{"compound": "Al", "space_group": "Fm-3m", "system": "kink in the A step (close-packed, with a square microfacet) on the (111) surface, unreconstructed, from the vicinal (15 13 23) surface with kinks 12.8 Å apart and terraces 9.3 Å wide", "method": "LDA on rescaled PBEsol geometries", "remark": "the same calculation in r2SCAN+rVV10 missed its lab check; not converged with the slab's thickness or the k-mesh", "E_kink [meV]": 79, "estimated mean kink–kink distance for noninteracting thermal kinks at T = 25 °C [nm]": 3.3, "estimated mean kink–kink distance for noninteracting thermal kinks at T = 200 °C [nm]": 1.3, "estimated mean kink–kink distance for noninteracting thermal kinks at T = 400 °C [nm]": 0.83}